Formula  System  Functional  Remark  Areal density of contacts between scandium in the film and aluminum in the electrode [per nm²]  Smallest interatomic separation between film-side Sc and electrode-side Al [Å]  Average Sc–Al contact length (Sc in the film, Al in the electrode) [Å]
a shorted capacitor of wurtzite Ga0.67Sc0.33N (0001) between Al-ended RhAl(001) electrodes  8 cation planes thick, ordered alloy with zigzag chains of the rarer cation, CsCl-type RhAl strained to fit the film, abrupt single-domain model, at the interface that the polarization points away from  r2SCAN+rVV10  not checked against measurements  9.4  2.90  3.12